monoclinic K$_2$LaYO$_4$ (P2/m, no. 10); HSE06; calculated bandgap: 5.11 eV
rhombohedral In$_3$Al$_4$AsBi$_6$ (R3m, no. 160), -0.8% uniaxial strain along [0001]; r2SCAN; calculated bandgap: 0.00 eV
orthorhombic MgZn$_5$O$_6$ (C222, no. 21), +1.6% biaxial strain in the (010) plane, other dimensions held; r2SCAN; calculated bandgap: 1.48 eV
trigonal TiRuPt$_2$Si$_5$ (P3m1, no. 156); LDA; calculated bandgap: 0.00 eV
trigonal Mn$_2$Ru$_5$Co (P3m1, no. 156); r2SCAN; calculated bandgap: 0.00 eV
tetragonal Mg$_2$CdZnTe$_4$ (I-42m, no. 121), -2% biaxial strain in the (001) plane; PBEsol+D3(BJ); calculated bandgap: 1.60 eV
CrB-type YGe; SCAN; calculated bandgap: 0.00 eV [lab value: band gap = 0 eV (metallic, no gap)]
tetragonal SrPbSn$_2$O$_6$ (I-42m, no. 121); GW (G0W0 from HSE06); calculated bandgap: 3.81 eV